1. tetragonal NaCd₂GaO₄ (space group I4̄2m), point defect Oᵢ×, 40-atom cell, μi = μi(pure element): LDA (remark: doubtful: it includes the strain energy of another functional's geometry) formation energy 0.78 eV
2. Hf2TaGe2 (space group P4/mbm), neutral Ge vacancy, 30-atom cell: r2SCAN mean density of states in a window of roughly ±0.4 eV centred on EF 0.508 states/eV per atom
3. Nb2Pd9Zn (space group P4/mmm), neutral Pd-on-Nb antisite, 24-atom cell: PBEsol (remark: doubtful: the average over energy may be far from the value at the Fermi level itself, and can even change the other way) mean density of states in a window of roughly ±0.4 eV centred on EF 0.673 states/eV per atom
4. monoclinic ordered Hf₃.₅Ti₀.₅ZnGeC₂ (space group Cm), dopants on nearby sites: r2SCAN+SOC mean density of states in a window of roughly ±0.4 eV centred on EF 0.399 states/eV per atom
5. NiAs-type AlAs (space group P6₃/mmc), point defect Hg_Al, 1 out of 18: MVS mean density of states in a window of roughly ±0.4 eV centred on EF 0.172 states/eV per atom
6. Sc4BBi2 (space group I4/mmm), (001) surface, 22.4 Å film: r2SCAN+SOC work function Φ 2.90 eV
7. orthorhombic Sc₃GaO (space group Cmcm), (1 1 0) slab, 12.7 Å thick film: r2SCAN average nearest-neighbor distance 2.309 Å, slab thickness between the outermost nuclei 11.80 Å, shortest interatomic distance d_min 2.082 Å
8. orthorhombic BaMg₂S₃ (space group Immm): r2SCAN average electron effective mass 0.45 m0
9. 9R perovskite BaSiO₃: TASK calculated energy band gap 5.66 eV
10. rhombohedral ordered Hf₀.₂₅Zr₀.₇₅S₂ (space group R3̄m), nanosheet, layer count 3: TASK E_vac − E_VBM 6.91 eV
11. tetragonal MnAuAg (space group I4mm), (1 1 0) slab, 11.8 Å thick film: r2SCAN calculated energy band gap 0.00 eV
12. wurtzite-stannite Cu₂CdSiSe₄, point defect Ta_Cd, 1 out of 4: r2SCAN unit-cell edge length a 8.005 Å, b lattice parameter 6.812 Å, unit-cell parameter c 6.560 Å, ⟨d⟩ from the doped site to its 4 NNs 2.530 Å, lattice volume change on a per-atom basis -0.246 %
13. BaAl2S4 (space group I422), (100) surface, 15.3 Å film: HSE06 calculated energy band gap 4.50 eV [experimental value: bulk BaAl2S4 (cubic, Pa-3): band gap = 4.1 eV]
14. tetragonal Ta₂Pd₉Au (space group P4/mmm), point defect V_Pd× (site 1 of 4), 24-atom simulation cell: r2SCAN mean density of states in a window of roughly ±0.4 eV centred on EF 0.270 states/eV per atom
15. trigonal ZrSnS₃Te (space group P3m1): r2SCAN+D3(BJ) unit-cell edge length a 3.741 Å, unit-cell parameter c 12.39 Å
16. tetragonal LaAgO (space group P4/nmm): HSE06 (remark: doubtful: it includes the strain energy of another functional's geometry) enthalpy of formation -2.09 eV per atom